Simulation summary

Within optB88-vdW, ZnTiO3 in R-3c, rhombohedral is found to have a hole effective mass (harmonic mean over directions) of 1.354 mₑ.
Within WC, BaPbH6 in R-3m, rhombohedral (remark: doubtful: it includes the strain energy of another functional's geometry) is found to have a heat of formation of 0.13 eV/atom.